{"compound": "rutile SnO2", "space_group": "P42/mnm", "system": "Fe on Sn's site, charge -1, spin 5/2, about D2h symmetry, nucleus: Sn with 6 O at 2.05 to 2.07 Å, 4.76 Å from the atom with the most spin, mean of 4 alike", "method": "HSE06", "remark": "the isotropic part lacks core polarization", "isotropic ¹¹⁹Sn hyperfine coupling constant A_iso [MHz]": 0.65, "¹¹⁹Sn dipolar hyperfine coupling T (A∥ = a_iso + 2T) [MHz]": -0.25}